Simulation summary

1. Ga$_4$C$_3$ (R-3m), fixed Al$_4$C$_3$ cell: PBEsol bulk elastic modulus 199 GPa
2. Pt$_3$Pd$_2$In (Fddd), pressurized to 7.5 GPa: r2SCAN average DOS within approximately ±0.4 eV of the Fermi level 0.766 states/eV per atom
3. CoNi (C2/m): HSE06 (remark: doubtful: it includes the strain energy of another functional's geometry) energy per atom referenced to the P4/nmm structure -27.33 meV per atom
4. Sc2TiAs3 (P-3m1): PBEsol+DMFT maximum long-time d-shell magnetic moment in the paramagnetic phase 0.198 Bohr magnetons, maximum instantaneous local moment of a d shell 1.554 Bohr magnetons, mass enhancement factor 1.208
5. ZnGa$_2$GeN$_4$ (I-42m): PBEsol bulk elastic modulus 186 GPa
6. Ni$_2$Co$_3$In$_3$ (P-62m): PET-OMat-S (machine-learned potential) ΔH$_f$ 0.17 eV per atom
7. LaY$_4$ (I4/m): r2SCAN+D3(BJ)-ATM theoretical band gap 0.00 eV
8. VFe2Al (Fm-3m), -0.5% biaxial strain in the (001) plane: r2SCAN (remark: without LO-TO splitting) highest phonon wavenumber at q = 0 (without LO–TO splitting) 400 cm⁻¹
9. ordered In$_{0.8}$Ga$_{0.2}$As (R-3m): BLYP (remark: doubtful) average DOS within approximately ±0.2 eV of the Fermi level 0.546 states/eV per atom
10. MgLa3N (Pmmm), -3% biaxial strain in the (010) plane: r2SCAN+SOC atomic volume 27.0 Å³/atom
11. MgMo$_5$Se$_8$ (F-43m): GFN1-xTB (tight binding) C$_{11}$ 63.41 GPa, C$_{12}$ 80.56 GPa, C$_{44}$ -17.87 GPa
12. Ti$_3$Co$_5$ (Cmmm): BEEF-vdW average DOS within approximately ±0.2 eV of the Fermi level 0.620 states/eV per atom, electron spin polarization in an energy window around E$_F$ -17.83 %, largest atomic spin magnetic moment 0.577 Bohr magnetons
13. SnPtS$_4$ (P-3m1): r2SCAN+rVV10 electron effective mass m* 0.54 m₀
14. RhCu4Al5 (C2/m): MACE-MPA-0 (machine-learned potential) min. optical phonon freq. at Γ (imag. as negative) 90.10 cm⁻¹
15. Ag$_4$Au$_5$Cu (P2/m): HSE06 theoretical band gap 0.00 eV
16. Y$_4$Zn$_2$Al (R-3m): r2SCAN average DOS within approximately ±0.2 eV of the Fermi level 0.976 states/eV per atom